Computed values

| compound | symmetry | system | method | remark | shortest Zr–Zr distance [Å] | shortest Zr–Si distance [Å] | shortest Si–Si distance [Å] |
|---|---|---|---|---|---|---|---|
| ZrSi$_{2}$ (zirconium disilicide) | Cmcm | atomic site-swapping disorder, long-range order parameter S = 0.76, with 1 fully ordered and 0 fully disordered | DFT (PBEsol) | the lattice partly rebuilt itself on relaxing | 2.71 | 2.51 | 2.29 |